LaRuSi3 in No. 107 by r2SCAN => plasma energy (a) 3.9 eV, plasma energy (c) 5.0 eV
HfTi2N in No. 65 by PBEsol + spin-orbit coupling => plasma energy 3.5 eV, root mean square Fermi speed 0.43 ×10⁶ m/s, coupling weighted logarithmic mean phonon energy 27 meV, coupling weighted root mean square phonon energy 37 meV, lambda times mean square phonon energy 280 meV², phonon energy below which half of lambda lies 29 meV
PtB in No. 164 by PBEsol + spin-orbit coupling => plasma energy (a) 2.9 eV, plasma energy (c) 1.8 eV
Fe15Co in Pm-3m by PBEsol => plasma energy (carriers by spin, majority) 4.1 eV, states at Fermi level (carriers by spin, majority) 0.71 per eV per atom, electron phonon coupling lambda (carriers by spin, majority) 0.31, transport electron phonon coupling (carriers by spin, majority) 0.32, plasma energy (carriers by spin, minority) 3.4 eV, states at Fermi level (carriers by spin, minority) 0.26 per eV per atom
YbMgGa4 in No. 187 by PBEsol + spin-orbit coupling => plasma energy 3.1 eV, root mean square Fermi speed 0.44 ×10⁶ m/s, coupling weighted logarithmic mean phonon energy 13 meV, coupling weighted root mean square phonon energy 16 meV, lambda times mean square phonon energy 45 meV², phonon energy below which half of lambda lies 13 meV
TiPt8 in I4/mmm by PBEsol + spin-orbit coupling => plasma energy 4.7 eV, root mean square Fermi speed 0.36 ×10⁶ m/s, states of both spins at Fermi level 0.96 per eV per atom, electron phonon coupling lambda 0.32, transport electron phonon coupling 0.33, phonon energy below which half of the transport coupling lies 14 meV
YRhGa in No. 62 by r2SCAN => plasma energy 3.7 eV, root mean square Fermi speed 0.41 ×10⁶ m/s, states of both spins at Fermi level 0.58 per eV per atom, electron phonon coupling lambda 0.58, transport electron phonon coupling 0.58, phonon energy below which half of the transport coupling lies 12 meV
La3Mg2Ag3In in No. 38 by r2SCAN => plasma energy 3.0 eV, root mean square Fermi speed 0.31 ×10⁶ m/s, states of both spins at Fermi level 0.95 per eV per atom, electron phonon coupling lambda 0.65, transport electron phonon coupling 0.67, phonon energy below which half of the transport coupling lies 8.1 meV
Ca3Ni7B2 in No. 166 by r2SCAN => plasma energy 2.2 eV, root mean square Fermi speed 0.34 ×10⁶ m/s, states of both spins at Fermi level 0.21 per eV per atom, electron phonon coupling lambda 0.12, transport electron phonon coupling 0.12, phonon energy below which half of the transport coupling lies 22 meV
ThNi2B2C in No. 139 by PBEsol + spin-orbit coupling => plasma energy 5.1 eV, root mean square Fermi speed 0.45 ×10⁶ m/s, coupling weighted logarithmic mean phonon energy 22 meV, coupling weighted root mean square phonon energy 36 meV, lambda times mean square phonon energy 820 meV², phonon energy below which half of lambda lies 21 meV
ScNbB4 in Immm by r2SCAN => plasma energy 4.2 eV, root mean square Fermi speed 0.71 ×10⁶ m/s, states of both spins at Fermi level 0.13 per eV per atom, electron phonon coupling lambda 0.17, transport electron phonon coupling 0.18, phonon energy below which half of the transport coupling lies 39 meV
Ca2Rh5B4 in No. 69 by r2SCAN => plasma energy (a) 3.5 eV, plasma energy (b) 3.3 eV, plasma energy (c) 3.8 eV
La3SnO in No. 221 by r2SCAN => plasma energy 4.7 eV, root mean square Fermi speed 0.50 ×10⁶ m/s, coupling weighted logarithmic mean phonon energy 11 meV, coupling weighted root mean square phonon energy 16 meV, lambda times mean square phonon energy 190 meV², phonon energy below which half of lambda lies 11 meV
LiCaSn in P-6m2 by r2SCAN => plasma energy 2.5 eV, root mean square Fermi speed 0.44 ×10⁶ m/s, states of both spins at Fermi level 0.32 per eV per atom, electron phonon coupling lambda 0.28, transport electron phonon coupling 0.30, phonon energy below which half of the transport coupling lies 12 meV
Ti2AlN in P63/mmc by r2SCAN => plasma energy 3.9 eV, root mean square Fermi speed 0.41 ×10⁶ m/s, states of both spins at Fermi level 0.46 per eV per atom, electron phonon coupling lambda 0.28, transport electron phonon coupling 0.29, phonon energy below which half of the transport coupling lies 35 meV
SrCu2Si2 in I4/mmm by r2SCAN => plasma energy 5.8 eV, root mean square Fermi speed 0.85 ×10⁶ m/s, states of both spins at Fermi level 0.31 per eV per atom, electron phonon coupling lambda 0.30, transport electron phonon coupling 0.31, phonon energy below which half of the transport coupling lies 18 meV